DFT results

At the DFT-PBEsol level, a (0 0 1) slab of Ba2InO4 (I4/mmm) (13.1 Å thick film) shows a work function of 4.14 eV. According to DFT-r2SCAN, a (1 0 1) slab of Ta2Al (I4/mcm) (13.9 Å thick film) has a work function of 4.15 eV. According to DFT-HSE06, a niobium dopant on a zirconium site (NbZr) (next to 6 Te) in a sheet of ordered ZrSe0.5Te1.5 (1/12 substitution) has a work function of 4.88 eV. According to DFT-HSE06, the (0001) surface of Y2Pt6Si (R-3m) (17.3 Å film) has a work function of 4.76 eV. According to DFT-HSE06, a (0 1 0) slab of La6PS5 (C2/m) (12.4 Å thick film) has a work function of 2.06 eV. According to MS-PBEl, the (001) surface of UB12 (Fm-3m) (11.1 Å film) has a work function of 4.90 eV. In the lab, UB12 (Fm-3m) shows a work function of 2.96 eV (298 K). At the WC level, the (100) surface of SrCuRhSb2 (P4/nmm) (9.1 Å film) shows a work function of 3.80 eV. At the DFT-r2SCAN level, a (0 0 1) slab of iron monoboride (Pnma) (7.9 Å thick film) (remark: doubtful) shows a work function of 4.64 eV. Experiment gives FeB (Pnma) a work function of 3.6 eV. At the DFT-PBEsol level, the (100) surface of USbSe (P4/nmm) (10.2 Å film) shows a work function of 3.91 eV. At the DFT-r2SCAN level, a (1 1 0) slab of Fe4Ir (I4/m) (13.7 Å thick film) shows a work function of 3.83 eV. At the HSEsol level, a (11-20) film of Pt7Ni2 (about 7 Å thick ({211} on the underlying cubic axes), with Au for the outermost Pt) (remark: doubtful) shows a work function of 5.16 eV. At the TASK level, the (11-20) surface of MgAlB4 (P6/mmm) (4.5 Å film) shows a work function of 4.39 eV. According to DFT-PBEsol, a (11-20) slab of Mn2Fe2Co (R3m) (7.3 Å thick film) (remark: doubtful) has a work function of 4.25 eV. According to WC, a slab cut parallel to the (110) plane of indium antimonide (thickness ~8 Å, As replacing the outermost Sb atoms) has a work function of 4.71 eV. According to vdW-DF-cx, Sn substituting for Bi in a sheet of Bi2In2Sb2Te9 (1 in 4) has a work function of 4.93 eV. At the BEEF-vdW level, the (110) surface of ScIrCoGa (F-43m) (8.6 Å film) shows a work function of 4.33 eV. According to MGGAC, a (11-20) slab of Sr2RhGa (R3m) (10.7 Å thick film) has a work function of 2.83 eV. At the HSEsol+SOC level, the (100) surface of LuCu2Si2 (I4/mmm) (7.7 Å film) shows a work function of 4.37 eV. At the DFT-r2SCAN level, a (1 0 0) slab of CdSn4Te5 (I4/m) (19.7 Å thick film) shows a work function of 4.25 eV. According to DFT-PBEsol, a (0 1 0) slab of Pd3CuGa2 (Ibam) (19.7 Å thick film) has a work function of 4.86 eV. At the BLYP level, the (100) surface of FeIr2Ni8 (C2/m) (12.3 Å film) shows a work function of 3.94 eV. According to DFT-PBEsol, the (100) surface of MgTiIrPt (I-4m2) (10.3 Å film) has a work function of 4.48 eV. According to DFT-PBEsol, a (11-20) slab of PtNi2Si4 (R-3m) (5.5 Å thick film) has a work function of 4.96 eV. According to DFT-PBEsol, a (1 0 0) slab of Mg6AuZn (I4/mmm) (6.8 Å thick film) has a work function of 3.84 eV. At the DFT-HSE06 level, the (100) surface of AgBiSTe (P4/nmm) (7.0 Å film) shows a work function of 5.14 eV. According to DFT-PBEsol, a (0 1 0) slab of V2Rh3 (Immm) (7.1 Å thick film) has a work function of 4.71 eV. At the DFT-PBEsol level, a (001) film of SrMgZn (about 8 Å thick (on the ordered crystal's own axes)) shows a work function of 2.36 eV. At the DFT (LDA) level, the (001) surface of Ca4Mg (P-421c) (11.5 Å film) (remark: doubtful: the k-mesh, or the interpolation on it, may be too coarse) shows a work function of 2.92 eV. According to HSE12s, the (010) surface of MgTi5N6 (C2/m) (8.9 Å film) has a work function of 3.13 eV. According to DFT-r2SCAN, a slab cut parallel to the (100) plane of HfGe2BiO8 (thickness ~10 Å, S replacing the outermost O atoms) has a work function of 6.43 eV. At the DFT-HSE06 level, the (110) surface of NbRhAl2 (P4/mmm) (6.2 Å film) shows a work function of 4.39 eV. At the DFT-PBEsol level, the (001) surface of MnAu5Cu6 (Immm) (5.9 Å film) shows a work function of 5.01 eV.